First-principles data

Q: What does mBEEF give for TiVPt6 (P4/mmm)?
A: The DOS within ~0.4 eV of EF is 0.621 states/eV per atom, the spin polarisation in the vicinity of the Fermi level is 44.31 % and the maximum site-projected spin moment is 1.842 μ_B.

Task: estimate the r²SCAN result for BaPbHf₂O₆ (Imm2, orthorhombic).
Answer: me* 0.42 m0

Q: What does HSE give for Y4SbP2Bi (P4/mmm)?
A: The DOS within ~0.4 eV of EF is 0.063 states/eV per atom.

Q: What does vdW-DF2 give for Ni₅O₈ (C2/m, monoclinic) (remark: not the ground state)?
A: The magnetic moment per atom is 0.29 μB/atom.